Computed values

bare Cu(111), surface Cu atom (bonded to 9 Cu, and to Al of the adsorbate; level with the adsorbate-free surface's top heavy atom) beside reacted AlH3(NMe3) (split into C3H11AlN (on Cu) and H (on Cu)), coverage 1.14 per nm² by PBEsol ΔSCF on r2SCAN+rVV10 geometries (remark: its lab check passed, but had no case like this; other products may be lower) -> core-level Cu 2p3/2 binding energy (from the Fermi level, calibrated to one measured line) 932.82 eV, core-level Cu 2p3/2 binding-energy shift (relative to the substrate's own line) 0.01 eV